A7 Sb(0001) surface, 7.4 Å film / PBEsol (remark: doubtful) / density of states within about 0.2 eV of the Fermi level: 0.101 states/eV per atom
YPb3(111) surface in No. 221, 11.3 Å film / r2SCAN (remark: doubtful) / density of states within about 0.2 eV of the Fermi level: 0.690 states/eV per atom